First-principles data

B0.44C0.56:H glass (25 at.% H, density 2.004 g/cm³)
functional: r2SCAN+rVV10
remark: a learned potential made the glass
P: 2.8 GPa